First-principles data

| Formula | System | Method | Remark | Result |
|---|---|---|---|---|
| amorphous Si-O-C network in which 9% of the atoms are C and none are H (model stoichiometry Si42C10O64) | one Xe atom, at one cell's bottleneck, in a ring of 12 Si, 1 C and 11 O atoms, centred 2.75 Å from the nearest atom of the undisturbed glass, closest contact Xe to O 2.95 Å | transition-state theory on r2SCAN+rVV10 | not checked against measurements; the glass is a bond-switching model; the top is approximate, as no saddle converged; uncertain by an order of magnitude or more; a real film may be far more permeable | cell-specific log10 permeability (mol/(m s Pa), dilute gas, T = 200 °C) -17.9; cell-specific log10 permeability (mol/(m s Pa), dilute gas, T = 400 °C) -16.8; cell-specific log10 permeability (mol/(m s Pa), dilute gas, T = 900 °C) -15.6 |
| amorphous hydrogenated silicon nitride (SiN:H) with 20 atomic percent hydrogen (simulation cell Si44N62H26) | one Kr atom, at one cell's bottleneck, in a ring of 8 Si and 8 N atoms, centred 1.32 Å from the nearest atom of the undisturbed glass, closest contact Kr to H 2.33 Å | transition-state theory on r2SCAN+rVV10 | not checked against measurements; the glass is a bond-switching model; uncertain by an order of magnitude or more; a real film may be far more permeable | cell-specific log10 permeability (mol/(m s Pa), dilute gas, T = 25 °C) -76.7; cell-specific log10 permeability (mol/(m s Pa), dilute gas, T = 200 °C) -53.8; cell-specific log10 permeability (mol/(m s Pa), dilute gas, T = 400 °C) -42.1 |
| low-k organosilicate glass (SiCOH) with a 2:3 CH3:Si ratio (Si27C18O45H54 supercell) | one CH4 molecule, at one cell's bottleneck, centred 1.98 Å from the nearest atom of the undisturbed glass, closest contact H to H 2.02 Å | transition-state theory on r2SCAN+rVV10 | not checked against measurements; the glass is a bond-switching model; one of the path's saddles is unconfirmed, so the barrier may be too low; uncertain by an order of magnitude or more; a real film may be far more permeable | cell-specific log10 permeability (mol/(m s Pa), dilute gas, T = 25 °C) -15.1; cell-specific log10 permeability (mol/(m s Pa), dilute gas, T = 200 °C) -14.7; cell-specific log10 permeability (mol/(m s Pa), dilute gas, T = 400 °C) -14.3 |
| reduced-density amorphous SiO2 | one CO2 molecule | transition-state theory on r2SCAN on r2SCAN+rVV10 geometries | not checked against measurements; the glass is a bond-switching model; may hold only below about 10^4 Pa; uncertain by an order of magnitude or more; a real film may be far more permeable; in some cells what the saddle joins is unconfirmed, or a lower path may be missing, or the top is approximate, as no saddle converged, or one of the path's saddles is unconfirmed, so the barrier may be too low | median log10 gas permeability over 5 cells (mol·m⁻¹·s⁻¹·Pa⁻¹, dilute limit, 25 °C) -15.6 |